{"compound": "O6 Si2 Sn1", "space_group": "No. 21", "system": "+1.6% biaxial strain in the (001) plane, other dimensions held", "method": "PBEsol", "strain energy Es [meV per atom]": 4.494, "direction-averaged in-plane stress σip (positive for tension) [GPa]": 3.046}
{"compound": "As2 F12 K1 Rb1", "space_group": "No. 2", "system": "-0.8% biaxial strain in the (001) plane", "method": "PBEsol", "strain energy Es [meV per atom]": 0.110, "direction-averaged in-plane stress σip (positive for tension) [GPa]": -0.196}
{"compound": "As2 Ca1 Mn2", "space_group": "No. 164", "system": "+2% biaxial strain in the (0001) plane, other dimensions held", "method": "SevenNet-0 (machine-learned potential)", "strain energy Es [meV per atom]": 3.767, "direction-averaged in-plane stress σip (positive for tension) [GPa]": 1.491}
{"compound": "Cd1 S3 Zn2", "space_group": "No. 156", "system": "+1.2% biaxial strain in the (0001) plane", "method": "PET-MAD-S 1.6 (machine-learned potential)", "strain energy Es [meV per atom]": 2.239, "direction-averaged in-plane stress σip (positive for tension) [GPa]": 1.388}
{"compound": "Ag1 Au2", "space_group": "No. 63", "system": "+0.5% biaxial strain in the (001) plane", "method": "EAM (force field)", "strain energy Es [meV per atom]": 0.223, "direction-averaged in-plane stress σip (positive for tension) [GPa]": 0.422}
{"compound": "Ba2 O6 Pb1 Zr1", "space_group": "No. 225", "system": "-1% biaxial strain in the (001) plane", "method": "PBE", "strain energy Es [meV per atom]": 2.756, "direction-averaged in-plane stress σip (positive for tension) [GPa]": -2.742}
{"compound": "C", "space_group": "Fd-3m", "system": "+1.5% biaxial strain in the (111) plane", "method": "PBEsol", "strain energy Es [meV per atom]": 9.138, "direction-averaged in-plane stress σip (positive for tension) [GPa]": 17.89}
{"compound": "Ba2 O6 Sn1 Zr1", "space_group": "No. 123", "system": "+3% biaxial strain in the (100) plane", "method": "WC", "strain energy Es [meV per atom]": 26.07, "direction-averaged in-plane stress σip (positive for tension) [GPa]": 9.036}